monoclinic LiO8 (lithium oxide) (Cm) was studied in r2SCAN (remark: doubtful: the cells may differ in a second way, such as a distortion that only some of them made, so their differences needn't come from the stated change; without LO-TO splitting), where its maximum zone-center phonon frequency (no LO-TO splitting) equals 1541 cm^-1. Within PBEsol, cubic BaCaAuP (barium calcium gold phosphide) (F-43m) is found to have a formation energy from the elements of -0.83 eV/atom. In3GaP4 (Amm2) was studied in r²SCAN+D3(BJ)-ATM, where its formation energy from the elements equals -0.38 eV/atom. Within SevenNet-0 (machine-learned potential), cubic Lu4NO3 (Pm-3m) is found to have a bulk modulus of 160 GPa. rhombohedral Cd6ZnTe7 (cadmium zinc telluride) (R3m) was studied in r²SCAN+rVV10, where its electron band mass equals 0.10 m_e. trigonal Na3AgLi2Sb2 (sodium silver lithium antimonide) (P3m1) was studied in PET-OMat-S (machine-learned potential), where its bulk modulus equals 25 GPa. Within r2SCAN, orthorhombic In3GaAs2Sb2 (Pmm2) is found to have an a of 4.388 Å, a b-axis length of 8.829 Å, a unit-cell edge length c of 6.238 Å, a ρ of 5.549 g/cm³ and an average nearest-neighbor distance of 2.632 Å. Within PET-OMat-S (machine-learned potential), monoclinic Ag2B2TeS2Se (C2) is found to have an elastic Debye temperature θD of 278.6 K. Within PBEsol, FeRu3Si4 (Im-3m) is found to have a volume of 11.9 Å3/atom. Within PBEsol, tetragonal CaCrMnP2 (calcium chromium manganese phosphide) (I-4m2) is found to have an a of 3.824 Å, a unit-cell edge length c of 10.06 Å, a ρ of 4.718 g/cm³ and an average nearest-neighbor distance of 2.419 Å. Within rSCAN, Sc3AlN4 (Pm-3m) (+1.5% biaxial strain in the (001) plane) is found to have a calculated bandgap of 0.75 eV. rhombohedral Ba2OsBiO6 (barium osmium bismuth oxide) (R-3) (at 6 GPa) was studied in mBEEF (remark: not the ground state), where its volume equals 14.8 Å3/atom.